First-principles data

With PBEsol, we obtain for a N dopant on an O site (N_O) (site 2 of 3) in Pd₄AgO₈ (No. 12) (1 in 16) a density of states within about 0.4 eV of the Fermi energy of 0.378 states/eV per atom. Calculations on Ti₂PSe₂ (No. 166) with rVV10 (remark: without LO-TO splitting) yield an ω_max(Γ) of 374 1/cm.